Computed values

Within DFT (PBEsol), single-layer NbOI2 with the NbOI2 structure (biaxial strain: +1%, starting geometry for relaxation: polar) (remark: not checked against measurements) is found to have a lattice parameter along the M–O–M chain direction of 3.898 Å, a unit-cell length along the halogen-bridged direction of 7.541 Å, a thickness d (outermost atomic plane to outermost atomic plane) of 4.53 Å, a metal dimerization, long minus short metal-metal distance across the halogen bridges of 1.257 Å, an in-plane P_2D of 112 pC/m and a metal-ion effective charge averaged over its polar off-centering of 9.9 e.
Within LC-ωPBE-D3(BJ)/SMD//B3LYP-D4 with no outer waters, the substitution step from [CrO2(OH)2] + C2H2O4 to [CrO2(C2O4)(H2O)] + H2O in water (ligand, in any protonation state: oxalate) (remark: not checked against measurements, and ωB97M-V/SMD's mean absolute error on binding constants is 9.3 log units) is found to have a log K at 25 °C of -4.4.
Within DFT (r2SCAN), Ga_Si at the C core of the 30° Shockley partial dislocation in SiC (F-43m, cubic) (Burgers vector 1/6⟨112⟩, line along ⟨110⟩, glide plane (111), core structure: glide set, with its core atoms paired along the line, one defect per 12.3 Å of line) is found to have a nearest-neighbor distance of Ga at the dislocation core, charge state -1 of 2.03 Å, a Loewdin partial charge of the gallium atom at the dislocation core, for overall defect charge -1 of 0.52 e, a core-centre distance of the minimum-energy site, charge -1 of 1.7 Å and an excess Voronoi cell volume in the defect-free core at its preferred segregation site (charge state -1) of 10.6 %.
S diffusing inward at the Si-terminated hexagonal MoSi2(10-11) surface (from the most stable adsorbed state of S to its most stable absorbed state at depth ≤ 2.15 Å, at 1.4 atoms/nm²) was studied in RPBE + harmonic transition-state theory on rescaled rev-vdW-DF2 geometries and vibrations (remark: not checked against measurements; the saddle leads to a state with a displaced host atom), where its decadic logarithm of the 200 °C rate coefficient in s⁻¹ equals -44.5, its decadic logarithm of the 300 °C rate coefficient in s⁻¹ equals -34.5 and its decadic logarithm of the 400 °C rate coefficient in s⁻¹ equals -27.5.
Within DFT (r2SCAN), an O atom (bonded to 5 Zn at 1.87 to 2.22 Å) in amorphous InGaZnO_x (In/Ga/Zn molar ratio 1/3/6) (defect-free, melt-quenched sample 7) (remark: such values missed their lab check; a learned potential made the glass) is found to have a NQCC C_Q for ¹⁷O of 3.52 MHz and an asymmetry parameter η of the electric field gradient tensor of 0.58.
perfect face-centred cubic Cu (tensile test along the (114) normal at 0 K with fixed in-plane lattice parameters and no shear, slip prevented by using the smallest cell, tension taken as positive) was studied in DFT (r2SCAN), where its normal stress at 31.5% elongation equals 23.9 GPa, its normal stress at 33% elongation equals 23.9 GPa, its normal stress at 36% elongation equals 23.8 GPa and its normal stress at 39% elongation equals 23.6 GPa.
Within HISS, the complex formed by silver replacing zinc and a missing oxygen atom in ZnO (net magnetization 1 μB (q = +2), 0 μB (q = +1)) (remark: such values missed their lab check) is found to have a vertical optical emission energy, conduction band to defect, charge +2 before capture of 1.78 eV and a vertical optical ionization energy, hole to the valence band, initial charge state +2 of 1.68 eV.
Within r²SCAN+rVV10, one In atom on free-standing pristine monolayer MoS2 in the 1H phase, under 4% biaxial tension (saddle-point geometry for through-sheet diffusion) is found to have a distance from the sheet's mid-plane of 1.70 Å, a QTAIM charge of In of 0.91 e, an atomic moment of indium by Hirshfeld analysis of 0.01 Bohr magnetons, a N↑ − N↓ of 1 Bohr magnetons, a shortest In-S distance of 2.31 Å and a shortest In-Mo distance of 2.58 Å.
Within harmonic transition-state theory on optB88-vdW//rev-vdW-DF2, the elementary step BH3* → BH2* + H* on Cl-covered Rh(211) with 5.6 preadsorbed Cl atoms per nm² (supercell area of 1.07 nm²) (remark: the same calculation in rev-vdW-DF2 missed its lab check on clean surfaces' barriers; any barrier to entering the layer is left out) is found to have a log10 of the unblocked reaction probability per gas-surface encounter at 300 °C (no blocking by the layer) of 0.0.
Within HISS, Al replacing Si near the interface of SiO2 on the polar Al0.25Ga0.75N surfaces (3.8 Å into the amorphous SiO2 from interface 2, the N face, (000-1), of Al0.25Ga0.75N against SiO2, at a site bonded to 4 O, Fermi level at the VBM of Al0.25Ga0.75N, against fcc Al and Si) (remark: one site in one model; a hybrid's energy for a metal is a doubtful reference; not checked against measurements) is found to have a ΔE_f, charge state 0 of 2.79 eV and a ΔE_f, charge state -1 of 3.42 eV.
A free-standing 0.98 nm diameter [001] nanowire of Ta2Si (I4/mcm) (24 atoms per repeat, as Ta16Si8) was studied in RPBE on rescaled r²SCAN geometries (remark: this method missed its lab check on elements' work functions; partly reconstructed from the ideal cut), where its Φ equals 3.75 eV.
An O atom (neighbours Ga at 1.85 Å (which has 5 O), Ga at 1.87 Å (4 O), Ga at 1.91 Å (3 O); 5.02 Å from the defect) at an O vacancy holding one H (charge 0; as H on metal; the missing O was bonded to 3 Ga; nearest metals Ga at 1.9 Å, Ga at 2.1 Å, Ga at 2.1 Å, Ga at 3.1 Å and Ga at 3.6 Å) in amorphous Ga2O3 was studied in DFT (r2SCAN) (remark: not checked against measurements; a learned potential made the glass; this form is never the stable one in HSE06), where its one-third of the trace of the ¹⁷O hyperfine tensor equals -115 MHz, its principal value of A(¹⁷O) with the smallest magnitude equals -105 MHz, its oxygen-17 principal hyperfine parameter A of intermediate magnitude equals -106 MHz and its largest-magnitude ¹⁷O A-tensor principal component equals -135 MHz.
Brittle cleavage parallel to the (0001) crystallographic plane of HfSe2 (P-3m1, trigonal) (1T polytype, cleaved between atomic planes 3.10 Å apart, Se-terminated on both sides) was studied in r²SCAN+rVV10, where its unrelaxed separation energy at an opening displacement of 0.15 Å equals 0.006 J/m2, its unrelaxed separation energy at an opening displacement of 0.3 Å equals 0.020 J/m2, its unrelaxed separation energy at an opening displacement of 0.45 Å equals 0.040 J/m2, its unrelaxed separation energy at an opening displacement of 0.6 Å equals 0.061 J/m2, its unrelaxed separation energy at an opening displacement of 0.64 Å equals 0.067 J/m2 and its unrelaxed separation energy at an opening displacement of 0.8 Å equals 0.090 J/m2.
A Zn atom (bonded to 4 O at 1.94 to 2.01 Å) in amorphous InGaZnO_x (In/Ga/Zn molar ratio 1/2/1) (defect-free, melt-quenched sample 5) was studied in DFT (r2SCAN) (remark: such values missed their lab check; a learned potential made the glass; the sign means little, as η is near 1), where its ⁶⁷Zn quadrupole coupling C_Q (eQV_zz/h) equals -16.9 MHz and its asymmetry parameter η of the electric field gradient tensor equals 0.91.
Ca on Al's site next to Ti on Al's site in wurtzite AlN (P63mc) (charge -1, spin 1/2, about Cs symmetry, nucleus: Al with 4 N at 1.83 to 1.90 Å, 3.1 Å from the atom with the most spin, mean of 2 alike) was studied in hybrid DFT (HSE06) (remark: the isotropic part lacks core polarization), where its aluminum-27 A-tensor principal value closest to zero equals 14.3 MHz, its ²⁷Al principal hyperfine constant A_ii (middle in magnitude) equals 14.9 MHz and its largest-magnitude principal component of A(²⁷Al) equals 17.2 MHz.
Within r²SCAN+rVV10, monolayer MoS2, after adsorbing 1.4 H per nm² (1.40 nm² cell) (remark: from a provisional projection) is found to have an avg. ICOHP (S–Mo back bonds, intact), before modification, surface S binding 2 added H of -3.46 eV and an avg. ICOHP (S–Mo back bonds, intact), after modification, surface S bound to 2 added H of -2.55 eV.
The complex formed by fluorine replacing oxygen and yttrium replacing hafnium in monoclinic HfO2 (charge -1, spin 1/2, on the O site with 3 Hf at a mean 2.08 Å, about C1 symmetry, nucleus: Hf with 7 O at 2.04 to 2.26 Å, 5.65 Å from the atom with the most spin) was studied in DD-PBE0 on HSE06 geometries, where its spin-up minus spin-down electron count in the atom's Voronoi cell equals 0.011 electrons.
An O atom (bonded to 3 Ga; 2.65 Å from the defect) at an O vacancy holding one H (charge +1; as H on metal; the missing O was bonded to 2 Ga and 1 Zn; nearest metals Ga at 2.0 Å, Ga at 2.0 Å, Zn at 2.6 Å, Ga at 3.1 Å and Ga at 3.3 Å) in amorphous GaZnO_x (Ga/Zn = 5/1) was studied in DFT (r2SCAN) (remark: not checked against measurements; a learned potential made the glass; without the cell's charged background, about 0.2 eV higher per unit of positive charge; with the core hole its sign may differ), where its O 1s binding energy shift without final-state effects, relative to the O average in the defect-free film equals 1.13 eV and its defect-induced initial-state shift in the O 1s binding energy of the same atom equals 0.24 eV.
Within DFT (r2SCAN), ruthenium replacing gallium in ordered Ga0.75Al0.25P (P-43m, cubic) (ordered phase of the alloy) is found to have a nearest-neighbour Ru–P distance, charge state +1 of 2.28 Å, an off-center displacement of Ru (charge state +1) of 0.01 Å, a nearest-neighbour Ru–P distance, charge state 0 of 2.29 Å, an off-center displacement of Ru (charge state 0) of 0.10 Å, a nearest-neighbour Ru–P distance, charge state -2 of 2.32 Å and an off-center displacement of Ru (charge state -2) of 0.01 Å.
Within HSE06 ΔSCF on r²SCAN geometries, the complex formed by cadmium replacing gallium and silicon replacing gallium in GaN (charge 0, atom: Cd with 4 N at 2.17 to 2.23 Å, part of the defect) (remark: such values missed their lab check, which had only other elements) is found to have a Cd 3d core-level binding energy shift relative to substitutional Cd on the Ga site in charge state -1 of 0.52 eV.
Within DFT (PBEsol), Sr-Hf co-doped wurtzite GaN with 8.33% Sr and 8.33% Hf on the cation sites (single-domain, fully relaxed Ga40Sr4Hf4N48 supercell, one special quasi-random structure) (remark: not checked against measurements) is found to have an elastic stiffness coefficient c11 (Voigt notation) of 272 GPa, an elastic stiffness coefficient c12 (Voigt notation) of 123 GPa, an elastic stiffness coefficient c13 (Voigt notation) of 100 GPa, an elastic stiffness coefficient c33 (Voigt notation) of 280 GPa and an elastic stiffness coefficient c44 (Voigt notation) of 73 GPa.
Within TASK on r²SCAN geometries, Ge (Fd-3m) with Pb on 0.781% of the Ge sites (3.4×10²⁰ cm⁻³) (periodic array of neutral dopants, at the undoped r2SCAN lattice, no spin-orbit coupling, conduction band edge taken at L) (remark: not checked against measurements) is found to have an energy separation of the Γ valley from the lowest conduction band minimum in the undoped crystal of -0.077 eV, a shift of the Γ-point conduction band valley relative to E_C after doping of 0.004 eV, a Δ-valley energy at 0.81 Γ–X relative to the CBM (undoped) of 0.439 eV and an energy shift upon doping of the conduction valley at 0.81 of the Γ–X distance, measured from the band edge of -0.001 eV.
An ordered monolayer of the alkene C6H12 (Si-H* + R-CH=CH2 → Si-CH2CH2R*, R = butyl) on H-terminated Si(110) (one H per surface Si atom) was studied in BEEF-vdW on rev-vdW-DF2 geometries (remark: not checked against measurements; a small difference, which magnifies errors), where its differential reaction energy per molecule from 3.19 to 4.79 molecules/nm² (negative = favorable) equals -1.5 eV.
solid Al(C5H15N2Si)3 (C5H15N2Si has SMILES CN(C)[N-][Si](C)(C)C) (molecular crystal, space group P-1, 4 formula units per primitive cell, hypothetical packing copied from the In analogue) was studied in rev-vdW-DF2, where its density ρ equals 1.090 g cm⁻³.